Simulation summary

We ran G0W0@r2SCAN on ilmenite-type CoMnO3 (start: r²SCAN) and found that its G0W0 quasiparticle band gap (r2SCAN starting point) is 1.17 eV, its minimum direct quasiparticle gap within a single spin channel (G_0W_0, r²SCAN starting point) is 1.20 eV, its splitting between majority- and minority-spin conduction band minima in r²SCAN-based G0W0 is 0.33 eV and its spin splitting ΔE_VBM (G₀W₀/r²SCAN) is 1.12 eV. When TiVMo2O6 [R3] (start: r²SCAN) is calculated with G0W0@r2SCAN, the G0W0 quasiparticle band gap (r2SCAN starting point) is 1.05 eV, the minimum direct quasiparticle gap within a single spin channel (G_0W_0, r²SCAN starting point) is 1.21 eV, the splitting between majority- and minority-spin conduction band minima in r²SCAN-based G0W0 is 0.26 eV and the spin splitting ΔE_VBM (G₀W₀/r²SCAN) is 0.43 eV. When MnHf(BO3)2 [R-3] (start: r²SCAN) is calculated with G0W0@r2SCAN, the G0W0 quasiparticle band gap (r2SCAN starting point) is 6.38 eV, the minimum direct quasiparticle gap within a single spin channel (G_0W_0, r²SCAN starting point) is 6.39 eV, the splitting between majority- and minority-spin conduction band minima in r²SCAN-based G0W0 is 0.00 eV and the spin splitting ΔE_VBM (G₀W₀/r²SCAN) is 0.00 eV. When elpasolite-type (NH4)2NaCrF6 (start: r²SCAN) is calculated with G0W0@r2SCAN, the G0W0 quasiparticle band gap (r2SCAN starting point) is 6.95 eV, the minimum direct quasiparticle gap within a single spin channel (G_0W_0, r²SCAN starting point) is 6.95 eV, the splitting between majority- and minority-spin conduction band minima in r²SCAN-based G0W0 is 0.92 eV and the spin splitting ΔE_VBM (G₀W₀/r²SCAN) is 3.28 eV.